Formula & Case & Theory & Remark & Result \\
\hline
hydroxylated (101) face of α-cristobalite SiO2 with 4.9 OH nm⁻² present as single silanols & band of the Hf-O stretch of OH bonded to Hf (mixed with the motion of the slab's own bonds; one mode per cell) at the reacting site after the step O-HfBr3* + H2O → O-HfBr2(OH)* + HBr (earlier: HfBr4 binds at O-H and loses Br as HBr), 1.6 nm² cell & r²SCAN+rVV10 & not checked against measurements; the product may have lower forms; less sure, as it couples to atoms that were held & I_IR per cell (E ⊥ surface) 3.8 km/mol \\
otherwise H-covered Si(001)-2×1 & band of the rock of GeH3 bonded to Ge (2 modes per cell) at the reacting site before the step GeH3* → GeH* + H2(g) (at the two atoms of one dimer (Ge-GeH3 and Ge-H)), 2.4 nm² cell & r²SCAN+rVV10 & not checked against measurements & I_IR per cell (E ⊥ surface) 1.1 km/mol \\
β-Si3N4(0001) with 6.0 NH2 and 6.0 NH per nm² & band of the C-C stretch of CH2 bonded to two C (mixed with the bend of CH bonded to two C and Ru; C-C stretch of CH bonded to two C and Ru; one mode per cell) at the reacting site after the step Ru(chd)(CO)3 → Ru(chd)(CO)2* + CO (chd = 1,3-cyclohexadiene), 1.5 nm² cell & PBEsol & not checked against measurements; the product may have lower forms & I_IR per cell (E ⊥ surface) 0.1 km/mol \\
clean Rh(111) & band of the C-C stretch of CH bonded to two C and Ru (the higher in wavenumber of 2 such; 2 modes per cell) at the reacting site after the step RuCp2 → Ru(C5H5)* + C5H5*, 1.0 nm² cell & rev-vdW-DF2 & not checked against measurements; the product may have lower forms & I_IR per cell (E ⊥ surface) 0.2 km/mol \\
clean Ru(0001) & band of the Ti-N stretch of N bonded to two C and Ti (one mode per cell) at the reacting site after the step Ti(NMe2)4 → Ti(NMe2)3* + NMe2*, 1.0 nm² cell & r²SCAN+rVV10 & not checked against measurements; the product may have lower forms & I_IR per cell (E ⊥ surface) 13 km/mol \\
clean Si0.25Ge0.75(001)-2×1 & band of the symmetric P-H stretch of PH2 bonded to Si (one mode per cell) at the reacting site after the step PH3(g) → PH2* + H* (at the two atoms of one dimer (bare Si and bare Si)), 2.5 nm² cell & PBEsol & not checked against measurements; the product may have lower forms & I_IR per cell (E ⊥ surface) 1.9 km/mol \\
bare amorphous InGaZnO4 & band of the Ga-C stretch of CH3 bonded to Ga (one mode per cell) at the reacting site before the step AlMe2* → AlMe* + Me* (earlier: AlMe3 monomer dissociates at its bond to Me), 1.2 nm² cell & rev-vdW-DF2 & not checked against measurements; one small patch, and a learned potential made the glass & I_IR per cell (E ⊥ surface) 2.3 km/mol \\
Ge(100)-(2×1), with one SH and one H on each dimer, and every SH on the same side of the row & band of the S-H stretch of weakly hydrogen-bonded SH bonded to Ge (one mode per cell) at the reacting site before the step S-H* + HfCl4 → S-HfCl3* + HCl, 1.3 nm² cell & PBEsol & not checked against measurements & I_IR per cell (E ⊥ surface) 0.2 km/mol \\
bare Mo(110) & band of the Mo-F stretch of F bonded to Mo and W (4 modes per cell) at the reacting site before the step WF5* → WF4* + F* (earlier: WF6 dissociates at its bond to F), 1.1 nm² cell & PBEsol & not checked against measurements & I_IR per cell (E ⊥ surface) 6.2 km/mol \\
GaAs(110) (bare) & band of the antisymmetric C-H stretch of CH3 bonded to Si (6 modes per cell) at the reacting site after the step SiMe3(NMe2) → SiMe3* + NMe2*, 1.4 nm² cell & r²SCAN+rVV10 & not checked against measurements; the product may have lower forms & I_IR per cell (E ⊥ surface) 13 km/mol \\
amorphous HfO2 with a surface OH density of 6.7 nm⁻² & band of the Hf-O stretch of O bonded to Hf and Mo (the lower in wavenumber of 2 such; one mode per cell) at the reacting site after the step O-H* + MoO2Cl2 → O-MoO2Cl* + HCl, 1.2 nm² cell & PBEsol & not checked against measurements; one small patch, and a learned potential made the glass; the product may have lower forms; rough, from few k-points & I_IR per cell (in-plane, x + y) 6.1 km/mol \\
Ir(111), with a quarter layer of O in fcc hollows (2×2) & band of the C-C stretch of CH bonded to two C and Pt (mixed with the bend of CH bonded to two C and Pt; the higher in wavenumber of 2 such; one mode per cell) at the reacting site after the step Pt(MeCp)Me3 → C9H15Pt* + H* (Pt(MeCp)Me3 dissociates at a C-H bond of the ring's methyl), 1.0 nm² cell & PBEsol & not checked against measurements; the product may have lower forms & I_IR per cell (E ⊥ surface) 3.1 km/mol \\
zinc-blende ZnS(110), with one H2S for each top Zn, a third of them split into SH and H & band of the rock of SH2 bonded to Zn (mixed with the wag of SH2 bonded to Zn; 3 modes per cell) at the reacting site before the step S-H* + SiMe3(NMe2) → S-SiMe3* + HNMe2, 1.2 nm² cell & rev-vdW-DF2 & not checked against measurements & I_IR per cell (E ⊥ surface) 2.6 km/mol \\
clean W(110) & band of the C-O stretch of CO bonded to Mo (the highest in wavenumber of 3 such; one mode per cell) at the reacting site after the step Mo(CO)6 → Mo(CO)5* + CO*, 1.1 nm² cell & PBEsol & not checked against measurements; the product may have lower forms & I_IR per cell (E ⊥ surface) 610 km/mol \\
α-Al2O3(0001) surface without adsorbates & band of the Si-O stretch of O bonded to three Al and Si (mixed with the symmetric Al-O stretch of O bonded to three Al and Si; one mode per cell) at the reacting site after the step SiMe3(NMe2) → SiMe3* + NMe2*, 1.4 nm² cell & rev-vdW-DF2 & not checked against measurements; other bonds also changed, which the equation doesn't show; the product may have lower forms; less sure, as it couples to atoms that were held & I_IR per cell (E ⊥ surface) 110 km/mol \\